DFT results

BiCoIrO₆ (No. 102) (at T = 600 K) was studied in r²SCAN+U, where its lattice contribution to the thermal conductivity parallel to a equals 4.7 W/m-K, its κL,b equals 4.7 W/m-K and its c-axis phonon thermal conductivity kph equals 5.1 W/m-K. SrBiO₂Br (No. 63) (at T = 300 K) was studied in r2SCAN, where its lattice thermal conductivity equals 3.3 W/m-K, its phonon thermal conductivity of the isotopically pure crystal equals 3.3 W/m-K, its lattice thermal conductivity at a grain size of 100 nm equals 2.7 W/m-K, its thermal diffusivity of the lattice equals 1.9 mm²/s, its CV per unit volume equals 1.72 MJ/(m³ K) and its heat-capacity-weighted anharmonic linewidth (% of frequency) equals 2.3. Within r²SCAN+rVV10, Sr₅Bi₂O₂ (No. 123) (at T = 300 K) is found to have a lattice thermal conductivity of 2.5 W/m-K, a phonon thermal conductivity of the isotopically pure crystal of 2.5 W/m-K, a lattice thermal conductivity at a grain size of 100 nm of 2.0 W/m-K, a thermal diffusivity of the lattice of 1.8 mm²/s, a CV per unit volume of 1.38 MJ/(m³ K) and a heat-capacity-weighted anharmonic linewidth (% of frequency) of 4.1. Within r2SCAN, W₂O₃(PO₄)₂ (No. 62) (at T = 600 K) is found to have a lattice contribution to the thermal conductivity parallel to a of 1.2 W/m-K, a κL,b of 2.7 W/m-K and a c-axis phonon thermal conductivity kph of 1.4 W/m-K.